Simulation summary

DFT-r2SCAN gives MgNiRh$_4$In$_2$ [P4/mmm, No. 123] an absorption cross section per unit volume of a small sphere in water from 400 to 700 nm of 17 μm²/μm³ and an absorption cross section per unit volume of a small sphere in water from 700 to 1350 nm of 4.4 μm²/μm³.

DFT-r2SCAN gives NaGaSiF$_6$ [P312, No. 149] an energy spacing of the two uppermost valence bands of 1.95 eV.

DFT-r2SCAN predicts that Fe$_2$NbAl [P4/mmm, No. 123] has a ħω_p of 2.84 eV, an rms Fermi velocity ⟨v_F²⟩^(1/2) of 3.35 ×10⁵ m/s, a ρ$_0$ × λ of 23.1 ×10⁻¹⁶ Ω m², an ω$_p$,min of 2.70 eV, a max. plasma freq. of 3.10 eV and a product of bulk resistivity and mean free path (ρ$_{0λ}$) along the optimal axis of 20.5 ×10⁻¹⁶ Ω m².

DFT-HSE06 gives Ba$_2$Sr$_2$Sb$_3$ [C2/m, No. 12] a calculated minimum direct energy gap of 1.25 eV, a calculated E$_{gap}$ with SO coupling of 1.11 eV and a calculated SOC-corrected minimum direct gap of 1.16 eV.

DFT-r2SCAN gives Sc$_2$AuAl$_3$ [R$\bar{3}$m, No. 166] a rigidity modulus of 72.1 GPa, a Young's modulus of elasticity of 177 GPa, a Poisson's ratio of 0.23, a calculated density of 5.70 g/cm³, a bulk modulus of 107 GPa and an A^U of 0.01.

DFT-r2SCAN predicts that Ti$_2$MoC$_3$ [Pnma, No. 62] has an Im ε$_{inter}$ at ħω = 0.5 eV of 88, an Im ε$_{inter}$ at ħω = 0.75 eV of 48, an Im ε$_{inter}$ at ħω = 1 eV of 32, an Im ε$_{inter}$ at ħω = 1.25 eV of 19, an Im ε$_{inter}$ at ħω = 1.5 eV of 15 and an Im ε$_{inter}$ at ħω = 2 eV of 12.

r2SCAN+rVV10 gives C$_{16}$H$_{12}$CdN$_6$O$_4$ [C2/c, No. 15] an elastic modulus c$_{46}$ of -2.9 GPa.

DFT-HSE06 predicts that Sr₂CoMoO₆ [Fm3̄m] has a calculated band-gap energy of 2.3 eV.